Simulation summary

1. restructured bare (001) surface of monoclinic ZrO2 following exchange of 0.9 oxygen atoms per nm² for 2 F apiece, 1.07 nm² cell: r2SCAN+rVV10 (remark: a rebuilt layer, which a real surface needn't reach; from a provisional projection) average ICOHP of the F-Zr bonds for added F coordinated to 2 Zr -3.39 eV, ICOBI-derived mean bond order of F–Zr bonds formed by added F having 2 Zr in the first coordination shell 0.38